{"compound": "Sr4Al2InPbBi8", "space_group": "Pmm2", "method": "LDA", "remark": "doubtful: it includes the strain energy of another functional's geometry", "alloy formation enthalpy from the Pmma parent compounds Sr2AlInBi4 and Sr2AlPbBi4 [meV per atom]": -2.331}